Simulation summary

monoclinic O<sub>2</sub>Zr, N<sub>O</sub>–Sc<sub>Zr</sub> center, charge -1, spin 1/2, on the O site with 4 Zr at a mean 2.21 Å, about C1 symmetry, nucleus: Sc with 6 O at 2.03 to 2.26 Å and 1 N at 2.56 Å, part of the defect, 2.56 Å from the atom with the most spin / hybrid DFT (HSE06) (remark: not checked against measurements; this charge is never the stable one) / quadrupole coupling eQVzz/h of ⁴⁵Sc -13.1 MHz / field-gradient asymmetry η 0.32